Simulation summary

lanthanum titanium niobium germanide La₂TiNbGe₂ in P-4m2, No. 115 by HISS -> theoretical energy band gap 0.00 eV
Tl₂SeBr₆ in I4/m, No. 87 by DFT (PBEsol) -> mean electronic dielectric constant ε∞ 6.441, directionally averaged long-wavelength refractive index 2.538